Calculated properties

Q: What does the Boltzmann equation for a metal (on r2SCAN's electron-phonon coupling, with PBEsol's spin-orbit correction) give for Zr5SiSb3 [No. 193]?
A: The conduction-electron mean free path at room temperature calculated with r2SCAN plus any correction for spin-orbit interaction is 5.4 nm, the phonon contribution to the electrical resistivity at room temperature is 61.01 micro-ohm cm, the electrical resistivity of a square nanowire 8 nm wide at room temperature (r2SCAN, with any SOC correction) is 65.0 micro-ohm cm, the Drude relaxation time at room temperature (r2SCAN, with any spin-orbit correction) is 13.2 fs, the ratio of worst-direction to best-direction resistivity in r2SCAN, after any SOC correction is 1.91 and the lowest principal value of ρe-ph at room temperature from r2SCAN with any correction for spin-orbit interaction is 41.59 micro-ohm cm.

Task: estimate the the Boltzmann equation for a metal (on r2SCAN's electron-phonon coupling, with PBEsol's spin-orbit correction) result for TlPb [No. 166].
Answer: conduction-electron mean free path at room temperature calculated with r2SCAN plus any correction for spin-orbit interaction 3.7 nm, phonon-limited electrical resistivity at room temperature (r2SCAN, including any spin-orbit correction) 37.79 micro-ohm cm, electrical resistivity of a square nanowire 8 nm wide at room temperature (r2SCAN, with any SOC correction) 42.8 micro-ohm cm, Drude relaxation time at room temperature (r2SCAN, with any spin-orbit correction) 2.8 fs, maximum-to-minimum directional resistivity ratio 1.08 and phonon-limited resistivity along the most conductive direction at room temperature 35.87 micro-ohm cm

Q: What does phonons alone in r2SCAN, at 300 K give for LiCu2Ga4 [P4/mmm]?
A: The conduction-electron mean free path at room temperature calculated with r2SCAN plus any correction for spin-orbit interaction is 13.1 nm and the phonon-limited electrical resistivity at room temperature (r2SCAN, including any spin-orbit correction) is 8.08 micro-ohm cm.

Q: What does the Boltzmann equation for a metal (on r2SCAN's electron-phonon coupling, with PBEsol's spin-orbit correction) give for Zr5CdPb3 [P63/mcm]?
A: The conduction-electron mean free path at room temperature calculated with r2SCAN plus any correction for spin-orbit interaction is 2.7 nm, the phonon-limited electrical resistivity at room temperature (r2SCAN, including any spin-orbit correction) is 95.58 micro-ohm cm, the electrical resistivity of a square nanowire 8 nm wide at room temperature (r2SCAN, with any SOC correction) is 51.4 micro-ohm cm, the Drude relaxation time at room temperature (r2SCAN, with any spin-orbit correction) is 8.1 fs, the maximum-to-minimum directional resistivity ratio is 4.79 and the phonon-limited resistivity along the most conductive direction at room temperature is 45.15 micro-ohm cm.